First-principles data

## HfN in P63/mmc, (10-10) surface, 10.8 Å film
HISS results
work function: 3.96 eV
experimental value: HfN (Fm-3m): work function = 3.7 eV

## orthorhombic Au4CuGa2 in Pbam, (010) face, 12.0 Å thick film
r2SCAN results
work function: 4.70 eV

## trigonal CoAuIn in P3m1, (11-20) face, 4.4 Å thick film
PBEsol+SOC results
density of states within about 0.2 eV of the Fermi level: 0.985 states/eV per atom
largest spin moment on one atom: 1.653 μB
largest orbital moment on one atom, in size: 0.095 μB

## rhombohedral IrRh2CoAl4 in R-3m, (10-10) face, 6.0 Å thick film
LDA results
remark: doubtful
work function: 4.63 eV

## orthorhombic Hf3Co3Ga in Cmcm
HSE06 results
density of states within about 0.4 eV of the Fermi level: 0.502 states/eV per atom

## A15 V3Ni, Mn dopant on a Ni site, 1 out of 8
PBEsol results
density of states within about 0.4 eV of the Fermi level: 1.209 states/eV per atom

## tetragonal Mg2ZrRh in P4mm, neutral Mg vacancy (12-fold site), periodic cell with 32 atoms
MS0 results
density of states within about 0.4 eV of the Fermi level: 0.640 states/eV per atom

## CaLa2Ru in C2/m, (100) surface, 18.8 Å film
r2SCAN+SOC results
work function: 2.70 eV

## Ca2Zn3 in Immm, (100) surface, 4.4 Å film
HSE06 results
remark: doubtful
density of states within about 0.2 eV of the Fermi level: 0.791 states/eV per atom

## tetragonal Hf3Te2 in I4/mmm, Mn dopant on a Hf site (10-fold site), 1 out of 15
HSE06 results
remark: doubtful: a missing or small moment may come from starting with too little spin, or none
net spin moment of the cell: 0.000 μB
largest spin moment on one atom: 0.000 μB

## rhombohedral NiAgCu3 in R3m, (11-20) face, 7.8 Å thick film
r2SCAN results
mean distance to the nearest neighbour: 2.448 Å
distance between the film's outermost nuclei: 7.236 Å
shortest distance between two atoms: 2.338 Å

## MgTiTa2O8 in C2, neutral Ta vacancy (6-fold site), 24-atom cell
SCAN+rVV10 results
theoretical widest gap near the Fermi level: 2.184 eV
theoretical gap between filled and empty levels: 0.027 eV

## monoclinic Ti3VC2N2 in Cm, neutral B interstitial, periodic cell with 32 atoms
PBEsol results
density of states within about 0.4 eV of the Fermi level: 0.373 states/eV per atom

## trigonal discandium carbide in P-3m1, Cd dopant on a Sc site, 1 out of 18
HSE06 results
density of states within about 0.4 eV of the Fermi level: 0.477 states/eV per atom

## monoclinic Zr2IrZn in P2_1/m, (100) face, 10.1 Å thick film
LDA results
work function: 3.88 eV

## orthorhombic hafnium pentatelluride in Cmcm, Bi dopant on a Hf site, 1 out of 6
PBEsol results
theoretical gap between filled and empty levels: 0.000 eV